Simulation summary

When a C atom (bonded to 1 N at 1.54 Å and 3 Si at 1.90 to 1.94 Å; bonded to the added N; 3.7 Å into the 4H-SiC from the interface at the Si face (0001) of 4H-SiC) at a C vacancy with 3 N in place of 3 Si beside it (charge -3; 3.8 Å into the 4H-SiC from the interface at the Si face (0001) of 4H-SiC) in a stack of SiO₂/4H-SiC (polar faces) is calculated with HSE06 (remark: one small model of the interface; includes a wider rearrangement of the stack; atoms move off their sites), the ground-state intrinsic atomic orbital (IAO) charge on the carbon atom is -0.64 e.